DFT results

At the r2SCAN+rVV10 level, NaTl2PaSe4 (space group P2/m) shows a calculated band gap Eg of 0.81 eV.
According to DFT-r2SCAN, GaNi9Si2 (space group #123) has a calculated band gap Eg of 0.00 eV.
At the DFT-r2SCAN level, As2K2O6Pu (space group #12) shows a calculated band gap Eg of 1.17 eV.
At the DFT-HSE06 level, GePtSi2Sr (space group #107) shows a calculated band gap Eg of 0.00 eV.
According to DFT-HSE06, Nb2Se6V (space group #2) has a calculated band gap Eg of 0.27 eV.
According to DFT-r2SCAN, 4H-Ge has a calculated band gap Eg of 0.27 eV.
According to DFT-HSE06, F6O2PSb (space group #2) has a calculated band gap Eg of 6.92 eV.
According to DFT-HSE06, F6FrPa (space group #148) has a calculated band gap Eg of 6.63 eV.
At the DFT-HSE06 level, CaPdF6 (space group R-3m) shows a calculated band gap Eg of 4.15 eV.
According to DFT-HSE06, Ag3F7Pd (space group #8) has a calculated band gap Eg of 1.77 eV.
According to DFT-HSE06, AlCl4LiO6S3 (space group #62) has a calculated band gap Eg of 4.09 eV.
According to DFT-HSE06, Rb4GaBr7 (space group C2) has a calculated band gap Eg of 3.74 eV.
According to DFT-HSE06, C2H5N3S2 (space group #4) has a calculated band gap Eg of 3.18 eV.
At the GW (G0W0 from r2SCAN) level, Bi6O12Te (space group #148) shows a calculated band gap Eg of 3.89 eV.
At the DFT-HSE06 level, Cl6HRe (space group #2) shows a calculated band gap Eg of 1.27 eV.
At the DFT-HSE06 level, C3H10BF4N (space group #11) shows a calculated band gap Eg of 10.04 eV.
At the DFT-HSE06 level, Li3CuO3 (space group P42/mnm) shows a calculated band gap Eg of 2.93 eV. When Li3CuO3 (phase not stated) is measured, the band gap is 0.88 eV (298 K, n-type).
According to DFT-HSE06, Sn2VF6 (space group P-3m1) has a calculated band gap Eg of 2.20 eV.
At the DFT-r2SCAN level, In2MgSc (space group #123) shows a calculated band gap Eg of 0.00 eV.
At the DFT-HSE06 level, CsS8Tl2U3 (space group #8) shows a calculated band gap Eg of 1.50 eV.
At the DFT-r2SCAN level, Y4CoSn (space group C2/c) shows a calculated band gap Eg of 0.00 eV.
According to DFT-r2SCAN, Nb6PtTa3 (space group #11) has a calculated band gap Eg of 0.00 eV.
At the DFT-HSE06 level, AcCo2O6Pa (space group #148) shows a calculated band gap Eg of 3.89 eV.
According to DFT-r2SCAN, Mg2IrGa3 (space group R-3m) has a calculated band gap Eg of 0.00 eV.